Formula, Symmetry, Method, Result
PbSi4CGe4, R3m, GGA-PBEsol, ΔE_f 0.40 eV atom⁻¹
yttrium aluminum oxide (YAlO3), R32, GGA-PBEsol, electron band mass 0.48 m_0